Calculated properties

RbRuO3 in R-3m was studied in r2SCAN, where its mean atomic volume equals 15.3 Å3/atom.
Zr3GeN in Cmcm was studied in HSE06, where its ΔE_f equals -1.30 eV atom⁻¹.
Within vdW-DF3-opt1, K2Li2SeTe in P4mm is found to have a mean atomic volume of 26.1 Å3/atom.
SrLaF5 in C2/c (constrained to the SrYF5 lattice) was studied in r2SCAN, where its mean NN distance equals 2.372 Å and its avg. NN distance at the La site (8 neighbors) equals 2.359 Å.